Q: What does DD-RSH-CAM give for the point defect As_{i} in Zn2SnO4 [No. 91] (remark: a lower state may be missing; the host's gap may be too wide; this method missed its lab check)?
A: The transition level above valence band (+3/+1) is 4.00 eV and the transition level below conduction band (+3/+1) is 0.78 eV.

Q: What does r2SCAN+rVV10 give for the point defect N_{i} in ordered Mg0.5Zn0.5Se [No. 115] (alloy with ordered site occupancies)?
A: The distance from the N atom to its nearest neighbour, Se (charge +1) is 1.73 Å, the distance from the N atom to its nearest neighbour, Se (charge 0) is 1.83 Å and the distance from the N atom to its nearest neighbour, Zn (charge -1) is 1.93 Å.

Q: What does RPBE//rev-vdW-DF2 give for atomic H adsorbed on Si-terminated MnP-type RhSi(011) (axes b < a < c) precovered with 15.2 H per nm² (periodic surface cell of 1.58 square nanometres) (remark: the same calculation in rev-vdW-DF2 missed its lab check on clean surfaces)?
A: The formation energy (against H2(g)) is 0.16 eV and the change in adsorption energy from the clean surface (positive if weaker) is 0.38 eV.

Q: What does harmonic transition-state theory on r2SCAN+rVV10//rev-vdW-DF2 give for the reaction AlH2(iPr-amd)* → AlH2* + iPr-amd* on Cu(111) (iPr-amd: N,N'-diisopropylacetamidinate) (remark: the same calculation in rev-vdW-DF2 missed its lab check on barriers; only an estimate, as no saddle converged)?
A: The log10 of the reaction probability per collision from the gas (300 °C) is -2.9.

Q: What does r2SCAN+rVV10//rev-vdW-DF2 give for solid Ba(diglyme)2(C2H12B2N)2 (C2H12B2N has SMILES [BH3-][N+]([BH3-])(C)C) (molecular crystal in the P21/c structure, primitive cell of 4 formula units) (remark: the same calculation in rev-vdW-DF2 missed its lab check on differences between like compounds)?
A: The static sublimation energy (no vibrations) is 187.6 kJ/mol and the sublimation enthalpy at 298 K (estimated as the static energy minus 2RT) is 182.6 kJ/mol.

Task: estimate the PBE0-D3(BJ)//ωB97X-D3(BJ) result for the gas-phase dissociative ionization e⁻ + Sb(tBu)Cl2 → Sb(tBu)Cl⁺ + Cl + 2 e⁻ (remark: not checked against measurements).
Answer: thermochemical threshold energy at 0 K 11.07 eV

Task: estimate the HISS + transition-state theory with a kT/h prefactor result for a Ge dangling bond backed by two Si and one Ge near the interface of SiO2 on relaxed Si0.25Ge0.75(001) (0.9 Å into the Si0.25Ge0.75 from interface 1, total charge 0, reaction: Ge• + HF → Ge-F + H) (remark: one path at one site in one model; the released atom ends up bonded, not free; an end point may not be fully relaxed; not checked against measurements).
Answer: log10 of the zero-point-corrected forward rate per second (at 125 °C) -3.7 and log10 of the zero-point-corrected forward rate per second (at 400 °C) 3.3

Q: What does PBEsol ΔSCF on r2SCAN+rVV10 geometries give for a surface Hf atom (bonded to 6 O, and to N of the adsorbate; 1.5 Å below the adsorbate-free surface's top heavy atom; one of 2 alike) beside intact adsorbed Sn(NMe2)4 on OH-terminated m-HfO2(-111) (terminal OH: 2.3 nm⁻², bridging OH: 2.3 nm⁻²) (adsorbed at an areal density of 0.76/nm²) (remark: its lab check passed, but had no case like this; its calibration, in a metal, may not carry over; at best metastable, as a reacted form is lower; less sure for a transition metal in a compound)?
A: The core-level Hf 4f7/2 binding energy (from the vacuum level of the adsorbate-free surface, calibrated to one measured line) is 20.93 eV.